Simulation summary

Within DFT-r2SCAN, a-Se70Ge20P10 (remark: a learned potential made the glass) is found to have a static dielectric constant of 8.85. Within DFT-r2SCAN, a-HfO2–ZrO2–Ta2O5–La2O3 (75.4 mol% HfO2, 15.3 mol% ZrO2, 6.6 mol% Ta2O5, 2.7 mol% La2O3) (remark: a learned potential made the glass) is found to have a static dielectric constant of 20.2. amorphous Hf64Lu36 oxynitride with 50% N was studied in DFT-r2SCAN (remark: a learned potential made the glass), where its static dielectric constant equals 21.4. Within DFT-r2SCAN, a-Ga2O3–GeO2–WO3–SiO2 (33.3 mol% Ga2O3, 26.7 mol% GeO2, 26.7 mol% WO3, 13.3 mol% SiO2) (remark: a learned potential made the glass) is found to have a static dielectric constant of 9.12. Within DFT-r2SCAN, amorphous Zn64W20In16 oxide (remark: a learned potential made the glass) is found to have a static dielectric constant of 14.2. amorphous Si54Al46 oxynitride with 45% N was studied in DFT-r2SCAN (remark: a learned potential made the glass), where its static dielectric constant equals 8.72. Within DFT-r2SCAN, amorphous Si50B22Y18Al10 oxide (remark: a learned potential made the glass) is found to have a static dielectric constant of 6.56. amorphous Sn52Si30W18 oxide was studied in DFT-r2SCAN (remark: a learned potential made the glass), where its static dielectric constant equals 9.38. amorphous Si89Al11 oxynitride with 34% N was studied in DFT-r2SCAN (remark: a learned potential made the glass), where its static dielectric constant equals 5.70. a-Ag24Ge24S52 (at.%) was studied in DFT-r2SCAN (remark: a learned potential made the glass), where its static dielectric constant equals 12.7. Within DFT-r2SCAN, amorphous Si50La35Zr15 oxide (remark: a learned potential made the glass) is found to have a static dielectric constant of 14.0. Within DFT-r2SCAN, a-Si0.54B0.25Ca0.21O1.4N0.17 (remark: a learned potential made the glass) is found to have a static dielectric constant of 5.96. Within DFT-r2SCAN, a-Al0.6Si0.4O0.68N0.68 (remark: a learned potential made the glass) is found to have a static dielectric constant of 8.42. Within DFT-r2SCAN, a-Ga15Ag10Si25S50 (at.%) (remark: a learned potential made the glass) is found to have a static dielectric constant of 10.7. amorphous Zr83Si17 oxide was studied in DFT-r2SCAN (remark: a learned potential made the glass), where its static dielectric constant equals 19.8. Within DFT-r2SCAN, a-SiO2–Al2O3–B2O3 (79.5 mol% SiO2, 13.9 mol% Al2O3, 6.6 mol% B2O3) (remark: a learned potential made the glass) is found to have a static dielectric constant of 4.45. amorphous Hf71La29 oxynitride with 13% N was studied in DFT-r2SCAN (remark: a learned potential made the glass), where its static dielectric constant equals 22.8. Within DFT-r2SCAN, amorphous Ta50Pb30Ti20 oxide (remark: a learned potential made the glass) is found to have a static dielectric constant of 22.3. a-ZrO2–HfO2–La2O3 (52.1 mol% ZrO2, 43.8 mol% HfO2, 4.2 mol% La2O3) was studied in DFT-r2SCAN (remark: a learned potential made the glass), where its static dielectric constant equals 21.5. a-ZnO-In2O3 (molar ratio 88.9:11.1) was studied in DFT-r2SCAN (remark: a learned potential made the glass), where its static dielectric constant equals 13.9. a-Ge50Si8S42 (at.%) was studied in DFT-r2SCAN (remark: a learned potential made the glass), where its static dielectric constant equals 17.0. Within DFT-r2SCAN, amorphous Si46Al30Ca24 oxynitride with 30% N (remark: a learned potential made the glass) is found to have a static dielectric constant of 8.79. Within DFT-r2SCAN, a-Ga25In15Se60 (at.%) (remark: a learned potential made the glass) is found to have a static dielectric constant of 14.5. amorphous Zn48Ge30Ga22 oxide was studied in DFT-r2SCAN (remark: a learned potential made the glass), where its static dielectric constant equals 10.3. a-ZnO–WO3–GeO2 (65 mol% ZnO, 20 mol% WO3, 15 mol% GeO2) was studied in DFT-r2SCAN (remark: a learned potential made the glass), where its static dielectric constant equals 11.7. a-SiO1.11N0.6 was studied in DFT-r2SCAN (remark: a learned potential made the glass), where its static dielectric constant equals 5.48. Within DFT-r2SCAN, a-Te40Se30Ge20Ag10 (remark: a learned potential made the glass) is found to have a static dielectric constant of 21.6. a-ZnO–WO3–GeO2 (62 mol% ZnO, 20 mol% WO3, 18 mol% GeO2) was studied in DFT-r2SCAN (remark: a learned potential made the glass), where its static dielectric constant equals 13.4. Within DFT-r2SCAN, a-Hf0.43La0.29Al0.28O0.79N0.62 (remark: a learned potential made the glass) is found to have a static dielectric constant of 20.0. a-In12Ge11Sb11Se66 (at.%) was studied in DFT-r2SCAN (remark: a learned potential made the glass), where its static dielectric constant equals 15.7. Within DFT-r2SCAN, a-Si0.5Ca0.29B0.21O1.31N0.2 (remark: a learned potential made the glass) is found to have a static dielectric constant of 7.18. a-Ge18Te32Se50 (at.%) was studied in DFT-r2SCAN (remark: a learned potential made the glass), where its static dielectric constant equals 12.7.